DFT results

aqueous cleavage of the Ga-O bond of Ga(OH)2(H2O)-OIn(OH)2(H2O) (a cluster model of an oxide of In, Ga, Zn or Sn, such as IGZO or ITO) by HF2⁻, extra explicit waters: 3, etchant: 1 M, path: new group binds to the metal first by ωB97M-V/SMD//B3LYP-D4 (remark: this method missed its lab check; includes the metal's uptake of water; the metal may hold too few waters; forms with a further bridge, which can be much lower, were left out) → relative Gibbs energy of intermediate 1 (bond intact, new group other than H2O on the metal center, 25 °C, separated reactants = 0) -60.3 kJ/mol, ΔG of TS2 vs. separated reactants (Ga–F formation, 25 °C) -47.9 kJ/mol, ΔG(IM2) relative to isolated reactants (bond unbroken, new metal-bound group other than H₂O, T = 25 °C) -72.5 kJ/mol, G_rel of the product complex (25 °C, reference: infinitely separated reactants) -49.1 kJ/mol
H₃PO₄ attack on an InCl₂(H₂O)-AsH₂ cluster representing InAs with In–As bond rupture in aqueous medium, extra explicit waters: 3, etchant: 1 M, path: new group binds to the metal first by LC-ωPBE-D3(BJ)/SMD//B3LYP-D4 (remark: this method missed its lab check; includes the metal's uptake of water; the metal may hold too few waters) → relative Gibbs energy of intermediate 1 (bond intact, new group other than H2O on the metal center, 25 °C, separated reactants = 0) -14.6 kJ/mol, Gibbs energy ΔG at 25 °C of transition state 2 (2 hydrogen transfers) referenced to infinitely separated reactants 45.0 kJ/mol
the aqueous cleavage of the Si-O bond of SiF3-OSiH3 (a cluster model of SiO2) by F⁻, 6 further explicit waters, etchant at 1 mol/L, associative path by r2SCAN-D4/SMD//B3LYP-D4 (remark: this method missed its lab check) → Gibbs free energy of the first intermediate (adduct) relative to the separated reactants at 25 °C -33.0 kJ/mol, ΔG of TS2 vs. separated reactants (Si–O formation, 25 °C) -14.6 kJ/mol, G_rel of intermediate 2 (adduct, 25 °C, reference: reactants at infinite separation) -41.8 kJ/mol, ΔG(separated reactants → adduct IM3) at 25 °C -27.6 kJ/mol, relative Gibbs energy of intermediate 4 (adduct, 25 °C, separated reactants taken as zero) -23.5 kJ/mol, free-energy difference at 25 °C (fifth transition state, with Si–O cleavage, minus separated reactants) -11.7 kJ/mol
the aqueous cleavage of the Si-O bond of Si(OH)2F-OSi(OH)3 (a cluster model of SiO2) by acid hydrolysis with H3O⁺, 4 further explicit waters, etchant at 1 mol/L, associative path by PBE0-D3(BJ)/SMD//B3LYP-D4 (remark: this method missed its lab check; a structure keeps a stray imaginary mode; probably too high, as the hydronium must stay beside the bond) → Gibbs free energy of the first intermediate (adduct) relative to the separated reactants at 25 °C 41.9 kJ/mol
the aqueous cleavage of the Si-Ge bond of SiF3-Ge(GeH3)3 (a cluster model of SiGe) by F⁻, 3 further explicit waters, etchant at 1 mol/L, associative path by r2SCAN-D4/SMD//B3LYP-D4 (remark: this method missed its lab check) → Gibbs free energy of the first intermediate (adduct) relative to the separated reactants at 25 °C -21.2 kJ/mol, ΔG of TS2 vs. separated reactants (Si–O formation, 25 °C) -2.5 kJ/mol, G_rel of intermediate 2 (adduct, 25 °C, reference: reactants at infinite separation) -20.2 kJ/mol, ΔG(separated reactants → Si-Ge cleavage TS3) at 25 °C -1.6 kJ/mol, Gibbs free energy of intermediate 3 (bond cleaved, new group on the central atom) relative to the separated reactants at 25 °C -17.9 kJ/mol, ΔG(isolated reactants → H-transfer TS4) at 25 °C -18.5 kJ/mol